Within r²SCAN+SOC, C₁₀H₂₁NO₇ [P2₁] is found to have a valence-band spin splitting of 0.00 meV and a spin splitting of the conduction band of 0.00 meV.
Within r²SCAN+SOC, BaIn(BO₃)F₂ [P6₃/m] is found to have a valence-band spin splitting of 0.00 meV, a VB spin-splitting coefficient α of 0.00 eV Å, a spin splitting of the conduction band of 0.00 meV and a SOC-induced spin-splitting parameter α (conduction band) of 0.00 eV Å.
Within r²SCAN+SOC, C₆H₇O₂P [Pna2₁] is found to have a valence-band spin splitting of 0.00 meV and a spin splitting of the conduction band of 0.00 meV.
La₃YS₆ [R3̄] was studied in r²SCAN+SOC, where its valence-band spin splitting equals 0.00 meV, its VB spin-splitting coefficient α equals 0.00 eV Å, its spin splitting of the conduction band equals 0.00 meV and its SOC-induced spin-splitting parameter α (conduction band) equals 0.00 eV Å.
Within r²SCAN+SOC, Na₂HfSi₄O₁₁ [C2/c] is found to have a valence-band spin splitting of 0.00 meV, a VB spin-splitting coefficient α of 0.00 eV Å, a spin splitting of the conduction band of 0.00 meV and a SOC-induced spin-splitting parameter α (conduction band) of 0.00 eV Å.
C18H10Br2N2O2S [C2/c] was studied in r²SCAN+SOC, where its valence-band spin splitting equals 0.00 meV, its VB spin-splitting coefficient α equals 0.00 eV Å, its spin splitting of the conduction band equals 0.00 meV and its SOC-induced spin-splitting parameter α (conduction band) equals 0.00 eV Å.
Within r²SCAN+SOC, SnSiO₃ [R3̄] is found to have a valence-band spin splitting of 0.00 meV, a VB spin-splitting coefficient α of 0.00 eV Å, a spin splitting of the conduction band of 0.00 meV and a SOC-induced spin-splitting parameter α (conduction band) of 0.00 eV Å.
Ca2TeAt2 [P-3m1] was studied in r²SCAN+SOC, where its valence-band spin splitting equals 0.00 meV, its VB spin-splitting coefficient α equals 0.00 eV Å, its spin splitting of the conduction band equals 0.00 meV and its SOC-induced spin-splitting parameter α (conduction band) equals 0.00 eV Å.
Within r²SCAN+SOC, LaNbPt2Sn2 [Pmn21] is found to have a valence-band spin splitting of 160 meV and a spin splitting of the conduction band of 7 meV.
C2H18N8O8P2 [P-1] was studied in r²SCAN+SOC, where its valence-band spin splitting equals 0.00 meV, its VB spin-splitting coefficient α equals 0.00 eV Å, its spin splitting of the conduction band equals 0.00 meV and its SOC-induced spin-splitting parameter α (conduction band) equals 0.00 eV Å.
Within r²SCAN+SOC, ilmenite AgSbO₃ [R3̄] is found to have a valence-band spin splitting of 0.00 meV, a VB spin-splitting coefficient α of 0.00 eV Å, a spin splitting of the conduction band of 0.00 meV and a SOC-induced spin-splitting parameter α (conduction band) of 0.00 eV Å.
Within r²SCAN+SOC, Sn2Nb2O7 [C2/m] is found to have a valence-band spin splitting of 0.00 meV, a VB spin-splitting coefficient α of 0.00 eV Å, a spin splitting of the conduction band of 0.00 meV and a SOC-induced spin-splitting parameter α (conduction band) of 0.00 eV Å.
Within r²SCAN+SOC, CuNbO3 [C2/m] is found to have a valence-band spin splitting of 0.00 meV, a VB spin-splitting coefficient α of 0.00 eV Å, a spin splitting of the conduction band of 0.00 meV and a SOC-induced spin-splitting parameter α (conduction band) of 0.00 eV Å.
Within r²SCAN+SOC, Rb₃KTl₂H₆ [P3̄m1] is found to have a valence-band spin splitting of 0.00 meV, a VB spin-splitting coefficient α of 0.00 eV Å, a spin splitting of the conduction band of 0.00 meV and a SOC-induced spin-splitting parameter α (conduction band) of 0.00 eV Å.
YTaPt₂Sn₂ [Pmn2₁] was studied in r²SCAN+SOC, where its valence-band spin splitting equals 0.00 meV, its VB spin-splitting coefficient α equals 0.11 eV Å, its spin splitting of the conduction band equals 21 meV and its SOC-induced spin-splitting parameter α (conduction band) equals 0.35 eV Å.
Within r²SCAN+SOC, CaZn₇O₈ [P3m1] is found to have a valence-band spin splitting of 0.00 meV and a spin splitting of the conduction band of 0.00 meV.